First-principles data

Calculations on hexagonal Al3Ga2AgLi3 (P-62m) with PET-MAD-S 1.6 (machine-learned potential) yield a volume of 16.0 Å³/atom.